Calculated properties

* antifluorite dirhodium phosphide(111), 15.8 Å film: PBE DOS within ~0.2 eV of EF 0.378 states/eV per atom
* Ti2NbN3(10-10) (P-3m1), 5.2 Å film: PBEsol DOS within ~0.2 eV of EF 0.613 states/eV per atom
* yttrium(II) oxide (Fm-3m): PBE DOS within ~0.2 eV of EF 0.407 states/eV per atom, mean Fermi velocity ⟨vF⟩ 8.404 10⁵ m/s
* IrRhNiAl3(110) (P4mm), 4.2 Å film: PBE DOS within ~0.2 eV of EF 0.587 states/eV per atom